Simulation summary

1. marcasite-type CoSb2, (110)-oriented surface, Sb-terminated, with Sb and 2 Co beneath: DFT (r2SCAN) isotropic surface stress f (tensile positive) 0.6 N/m
2. Cr3Ga (#223), (110)-oriented surface, terminated by half a plane of Ga, with 2 Cr beneath: DFT (r2SCAN) isotropic surface stress f (tensile positive) 0.8 N/m